Calculated properties

Within MS-PBEl, W substituting for Si in SiN2 (space group Pa-3) (1 in 16) is found to have a total magnetization of the cell of 1.998 μB and a maximum local spin moment of 1.527 μB.
A neutral oxygen vacancy (V_{O}) (2-fold site) in monoclinic copper titanium oxide (CuTi2O5) (space group C2/c) (32-atom supercell, elemental reference states) was studied in r2SCAN, where its formation energy E_f equals 4.29 eV.
Within PBEsol, manganese replacing niobium (Mn_{Nb}) in double perovskite strontium aluminum niobate (1 of 4 replaced) (remark: doubtful: the moment doesn't fit the electron count, so bands are partly filled on this k-mesh) is found to have a total magnetization of the cell of 2.502 μB and a maximum local spin moment of 1.921 μB.
the monoclinic Zr-Pt-Zn compound Zr4PtZn(100) surface (space group C2/m) (16.3 Å thick film) was studied in PBEsol, where its electronic density of states near the Fermi level (within about 0.2 eV) equals 1.114 states/eV per atom.
Within r2SCAN, the monoclinic Ti-W compound Ti2W(010) surface (space group P2_1/m) (4.5 Å thick film) is found to have a work function of 4.39 eV.
Manganese replacing zirconium (Mn_{Zr}) in rock-salt zirconium carbide (1 of 16 replaced) was studied in PET-OMat-S (machine-learned potential), where its substitution energy equals 3.96 eV.
Within HSE06, the monoclinic Cu2HfSSe2(001) surface (space group C2/m) (6.6 Å thick film) is found to have an electron affinity (EA) of 3.48 eV.
rhombohedral In4GaAs3Sb2 (space group R3m) was studied in MACE-MPA-0 (machine-learned potential), where its ΔEf equals -0.16 eV atom⁻¹.
Within WC, orthorhombic CSi2Ge (space group Pmn2_1) (remark: doubtful: it includes the strain energy of another functional's geometry) is found to have an E_mix (ref. CSi3 and CGe3, both Pmmn) of 10.69 meV per atom.
Within MACE-MPA-0 (machine-learned potential), a neutral cadmium vacancy (V_{Cd}) in aluminate sodalite Cd4Al6O12Te (46-atom supercell, elemental reference states) is found to have a formation energy E_f of 2.83 eV.
Within r2SCAN, niobium replacing titanium (Nb_{Ti}) (next to 6 Ge, 4 Si, 2 Ti and 2 W) in monoclinic Ti3WGe4Si4 (space group P2) (1 of 6 replaced) is found to have a cell length a of 6.040 Å, a unit-cell edge length b of 4.838 Å, a c-axis lattice parameter of 6.058 Å, an average nearest-neighbor distance at the 14-coordinate dopant site of 2.896 Å and an atomic volume change ΔΩ/Ω0 of 0.539 %.
Within SevenNet-0 (machine-learned potential), barium replacing yttrium (Ba_{Y}) in rhombohedral Y-Nb-Ni-Sn compound YNbNi2Sn2 (space group R3m) (1 of 4 replaced) is found to have a substitution energy of 1.88 eV.
Within BEEF-vdW, the tetragonal Sc-Ir-Al compound Sc2IrAl(110) surface (space group P4/mmm) (4.7 Å thick film) is found to have a work function of 3.95 eV.
Within r2SCAN, monoclinic La-Lu-Co-Sn compound La2Lu2Co2Sn5 (space group Cm) is found to have an electronic density of states near the Fermi level (within about 0.4 eV) of 0.616 states/eV per atom and an E_mix (ref. Lu4Co2Sn5 and La4Co2Sn5, both C2/m) of 26.83 meV per atom.
Within HSE12, the trigonal In3AlN3P(11-20) surface (space group P3m1) (3.5 Å thick film) (remark: doubtful: this k-mesh is coarse for a metal) is found to have an ionization potential of 6.12 eV.
A neutral lanthanum vacancy (V_{La}) in tetragonal lanthanum silver copper germanide (LaAgCuGe2) (space group I-4m2) (25-atom supercell, elemental reference states) was studied in r2SCAN+SOC (remark: doubtful: it includes the strain energy of another functional's geometry), where its formation energy E_f equals 4.65 eV.
A sheet of Sn2S3Se (space group Cm) (1 layer) was studied in r2SCAN+D3(BJ), where its energy of cleavage equals 0.28 J/m².
Ag substituting for Au (6-fold site) in Au7CuIn2Sb2 (space group Fmmm) (1 in 14) was studied in LDA (remark: doubtful: it includes the strain energy of another functional's geometry), where its substitution energy equals 0.41 eV.
trigonal tantalum niobium molybdenum carbide (TaNb6MoC4) (space group P3m1) was studied in r2SCAN, where its electronic density of states near the Fermi level (within about 0.4 eV) equals 0.395 states/eV per atom.
Within PBEsol, tetragonal iron nickel zinc nitride (Fe2NiZnN) (space group P4/mmm) is found to have a single-crystal elastic constant C13 of 121.5 GPa, a single-crystal elastic constant C33 of 363.2 GPa, a single-crystal elastic constant C44 of 84.06 GPa, a maximum local spin moment of 1.698 μB and a Poisson's ratio νH in the Hill approximation of 0.288.
Within PET-OMat-S (machine-learned potential), RbK3Na2As2 (space group P3m1) is found to have a bulk modulus B of 14 GPa.
the cubic Th-Au-In compound ThAu2In(110) surface (space group Fm-3m) (5.0 Å thick film) was studied in HSE06 (remark: doubtful: it includes the strain energy of another functional's geometry), where its γ_surf equals 0.99 J/m².
The (100) surface of tetragonal calcium platinum silicide (CaPt3Si) (space group I4mm) (8.0 Å thick film) was studied in HSE03, where its computed E_gap equals 0.00 eV.
the tetragonal Ca-Y-Pt compound CaYPt2(110) surface (space group P4/mmm) (9.8 Å thick film) was studied in r2SCAN+SOC, where its work function equals 3.13 eV.